DFT results

scalar-relativistic LDA run on isolated system of one neutral fluorine atom and one neutral potassium atom, lowest electronic state found, spin-unrestricted (remark: unlike r2SCAN's) finished: Nα − Nβ at R = 0.4 Å = 2
r2SCAN+rVV10 run on H-containing amorphous SiOCN (11 at.% H, simulated as Si40O40N18C10H14), one NO molecule, at one cell's lowest site, centred 3 Å from the nearest atom of the undisturbed glass, closest contact O to H 2.45 Å, at rest (remark: the glass is a bond-switching model; the search can miss sites where the gas takes an electron or reacts) finished: molecular Bader charge = -0.03 e, integrated spin density on the molecule divided by the free-molecule value = 0.99, separation of the bonded atoms in the molecule = 1.167 Å, maximum atomic displacement of the glass = 0.28 Å, glass-network distortion energy ΔE_dist = 0.01 eV
one-shot HSE06 on r2SCAN+rVV10 orbitals and geometries run on freestanding Hf0.5Zr0.5O2 membrane with (-101) faces and 8 cation layers, derived from the monoclinic P21/c polymorph, Hf and Zr in alternate planes, with 1 NH3 taken up on each face per 35 Å² cell (remark: not checked against measurements; the lowest empty level may be a vacuum state; sensitive to the arrangement of H; the k-mesh can miss a band edge) finished: electron affinity E_vac − EC (avg. of both sides) = 0.65 eV, computed E_gap (counting any surface states) = 4.50 eV
PBE0-D3(BJ)//ωB97X-D3(BJ) run on gaseous Ni(CO)3(py), name: tricarbonyl(pyridine)nickel (remark: not checked against measurements; the double hybrid and the other functionals disagree) finished: IE_v = 7.19 eV, adiabatic IP = 6.69 eV
r2SCAN+rVV10 run on Al-doped wurtzite Ga0.75Sc0.25N with Al on 25% of cation sites, stress-free, one quasi-random Ga24Sc12Al12N48 cell finished: ECN(N) = 3.9, average bond length of N = 1.962 Å
LDA on rescaled PBEsol geometries run on Ta (space group Im-3m), step along [1-10] on the (110) surface, unreconstructed, one layer high (remark: the same calculation in r2SCAN+rVV10 missed its lab check) finished: step energy anisotropy β(this step)/β(step ∥ [001]) = 1.31, step formation energy β per unit length extrapolated to infinite terrace width from 4.9–14.8 Å wide terraces = 200.1 meV/Å
ωB97M-V//ωB97X-D3(BJ) run on the gas-phase ligand exchange TiBr4 + SiH2Cl2 → TiHBr3 + SiHBrCl2 (remark: not checked against measurements) finished: heat of reaction ΔH at 298 K = 73.6 kJ mol⁻¹, Gibbs free energy change for the reaction at 100 °C and 1 bar = 63.7 kJ mol⁻¹, Gibbs free energy change for the reaction at 200 °C and 1 bar = 60.5 kJ mol⁻¹, Gibbs free energy change for the reaction at 300 °C and 1 bar = 57.2 kJ mol⁻¹, Gibbs free energy change for the reaction at 400 °C and 1 bar = 53.7 kJ mol⁻¹
LAK + defect scattering theory run on Al3Zr (space group I4/mmm), Zr on Al's site, the 4e Al site, D023 structure (remark: not checked against measurements) finished: Tr(Δρ0)/(3c) (c → 0) = 26.7 μΩ cm per at.%
r2SCAN ΔSCF on r2SCAN+rVV10 geometries run on α-cristobalite SiO2(101) with 4.9 Q³ silanols/nm², Sn atom (in C4H12N2Sn; bonded to 2 N, and to O of the surface) of the adsorbed product of the step O-Sn(NMe2)3* + H → O-Sn(NMe2)2* + HNMe2 (earlier: Sn(NMe2)4 binds at O-H and loses NMe2 as HNMe2), coverage 0.61 per nm² (remark: its lab check passed, but had no case like this; its calibration, in a metal, may not carry over; the product may have lower forms) finished: binding energy Eb of the tin 3d5/2 level with respect to the vacuum level of the surface without adsorbates (calibrated to one measured line) = 491.92 eV
r2SCAN-D4//ωB97X-D3(BJ) run on gas-phase abstraction Ru(cymene)(chd) + H → Ru(cyclo[C(C(CH3)2)CHCHC(CH3)CHCH])(chd) + H2, chd: 1,3-cyclohexadiene, cymene: p-cymene (remark: the same calculation in ωB97M-V missed its lab check on transition metals' reaction enthalpies) finished: heat of reaction ΔH at 298 K = -87.5 kJ mol⁻¹
transition-state theory on HSE06-D3(BJ)//r2SCAN+rVV10 run on H/Si(110) surface, H-covered everywhere but the reaction site, reaction SiH3Cl(g) → SiH3* + Cl* (dissociative adsorption) at two bonded surface atoms (bare Si and bare Si), 1.25 nm² cell (remark: r2SCAN+rVV10 missed its lab check on barriers) finished: log10 of the rate constant in s⁻¹ from the adsorbed state at 800 °C = 11.3, log10 of the rate constant in s⁻¹ from the adsorbed state at 1000 °C = 11.3
ωB97X-D3(BJ) run on GaF3···HI precursor complex on the gas-phase protolysis pathway to GaF2I + HF, singlet finished: d(H–F) for the bond formed by the reaction = 2.87 Å, Mayer bond order of the H–F bond formed in the reaction = 0.00
DFT-r2SCAN run on zirconium boride (space group P6/mmm, #191), AlB2-type structure, in shear on (10-11) along [-12-10], other stresses relaxed finished: deformation energy (1.4% strain in shear) = 1.6 meV/atom, deformation energy (3.5% strain in shear) = 10.1 meV/atom, deformation energy (7% strain in shear) = 40.2 meV/atom, deformation energy (10.5% strain in shear) = 89.1 meV/atom, deformation energy (14% strain in shear) = 154.5 meV/atom, deformation energy (17.5% strain in shear) = 233.8 meV/atom
DFT-r2SCAN run on Al (space group Fm-3m), Ru-H pair (Ru on Al's site and interstitial H), 108-site supercell, 3.33 Å apart, sharing 2 host neighbours, H beside 4 Al finished: shortest H-Al interatomic distance = 1.84 Å
r2SCAN+rVV10 run on TiN(100) (clean surface), reaction [C4H9S]* + Zr(NMe2)4 → NMe2* + [C4H9S]Zr(NMe2)3 (Zr(NMe2)4 = tetrakis(dimethylamido)zirconium) at a full inhibitor layer of butanethiol (bound by BuSH → C4H9S* + ½ H2; 5.6 per nm²), less one molecule per cell,, 1.78 nm² cell (remark: not checked against measurements; a higher saddle may lie on the way; from a constrained structure, not a true saddle; the reference layer relaxed to a lower form) finished: ETS relative to the separated reactants = 2.46 eV
LAK on r2SCAN geometries run on amorphous mixed oxide of indium, gallium and zinc in the atomic proportions 2:1:1, O atom (bonded to 2 In, 1 Ga and 1 Zn at 1.94 to 2.22 Å), defect-free, quenched sample 1 (remark: such values missed their lab check; a learned potential made the glass; the sign means little, as η is near 1) finished: oxygen-17 quadrupolar coupling C_Q = -2.02 MHz
HSE06 on r2SCAN geometries run on InGaZnO4 (amorphous, low density, 5.24 g/cm³), O atom (bonded to 2 Ga and 1 Zn; 2.65 Å from the defect) at interstitial H (charge -1; as a hydroxyl; nearest metals Zn at 2.5 Å, Ga at 2.5 Å, In at 2.6 Å, In at 2.7 Å and Zn at 3.0 Å) (remark: such values missed their lab check; a learned potential made the glass; metals trap two of the electrons, and in HSE06 such forms are almost never as stable as charge +1; includes a lasting rearrangement of the glass) finished: oxygen-17 quadrupolar coupling C_Q = 5.80 MHz
DFT-r2SCAN run on Cu on Ti's site in amorphous Ti47N33O20, mean over sites (remark: not checked against measurements; a learned potential made the glass; only 1 site gave a value; sites were chosen for an easy hop of the host's atom) finished: activation barrier for a jump into an adjacent vacant Ti site = 0.37 eV, vacancy-mechanism activation energy referenced to Ti self-diffusion, ΔEm − Eb with Eb positive for attraction = -0.50 eV
transition-state theory on r2SCAN+rVV10 run on bare W(110), reaction C2H3O2* + NH3 → AcOH + NH2* at a full inhibitor layer of acetic acid (bound by AcOH → C2H3O2* + ½ H2; 7.4 per nm²), 1.48 nm² cell, gas at 10 Pa (remark: this method missed its lab check on layers' densities and losses) finished: Arrhenius activation energy of the surface reaction starting from the adsorbed state at 250 °C = 1.55 eV, log10 A (s⁻¹), reaction from the adsorbed state, 250 °C = 9.9, log10 of the rate constant from the adsorbed state in s⁻¹ at 250 °C = -5.0, decadic logarithm of the reverse reaction rate constant, k in s⁻¹, at 250 °C = 9.7, Ea for desorption of the gaseous product (Arrhenius, 250 °C) = 0.76 eV, log10 A (s⁻¹) for desorption of the gaseous product at 250 °C = 18.9
transition-state theory on rev-vdW-DF2//r2SCAN+rVV10 run on bare C54-TiSi2(001), Mo(CO)6 adsorbed, 1.57 nm² cell, gas at 10 Pa (remark: not checked against measurements; includes a rearrangement of the surface; the adsorbed molecule has a nearly broken bond; the slab has a lower form) finished: log10(equilibrium coverage) of the molecularly adsorbed species at 250 °C, as a fraction of sites and with reactions neglected = 0.0
ωB97M-V/SMD//B3LYP-D4 run on the aqueous cleavage of the Sn-N bond of Sn(OH)3-NHSn(OH)3 (a cluster model of the oxidised surface of a nitride of Sn) by HF2⁻, 3 further explicit waters, etchant at 1 mol/L, a path on which the metal first binds the new group (remark: this method missed its lab check; the metal has fewer neighbors than in many solids, so may react far more easily than its film; the metal may hold too few waters; ωB97M-V's barriers on metals are below measured ones; forms with a further bridge, which can be much lower, were left out) finished: activation free energy at 25 °C (largest rise from the reactants or any earlier minimum) = 57.2 kJ mol⁻¹, log10 of the Eyring rate constant per bond (s⁻¹) at 25 °C and 1 M etchant = 2.8
optB88-vdW//rev-vdW-DF2 run on the reaction CO2* → CO* + O* on Mo/N-terminated β-Mo2N(001) (remark: not checked against measurements) finished: energy change of the surface reaction, each species adsorbed on its own = -0.23 eV
DFT-HSE06 run on interstitial oxygen near the interface between amorphous SiO2 and the underlying amorphous InGaZnO4, 2.9 Å into the amorphous InGaZnO4 from interface 2, bonded to 2 O + 1 Zn at charge +2, bonded to 1 In + 1 Si + 2 Zn at charge -2 (remark: one site in one model; its depth differs with its charge; this method missed its lab check) finished: U_eff (q = +1) = 0.41 eV, U_eff (q = 0) = 1.11 eV
scalar-relativistic ωB97M-V run on isolated system of one neutral zirconium atom and one neutral niobium atom, lowest electronic state found, relative to the separate atoms (remark: not checked against measurements) finished: V(r = 1.3 Å) = 43.04 eV, V(r = 1.4 Å) = 24.77 eV, V(r = 1.5 Å) = 13.22 eV, V(r = 1.6 Å) = 6.087 eV, V(r = 1.8 Å) = -0.636 eV, V(r = 2 Å) = -2.496 eV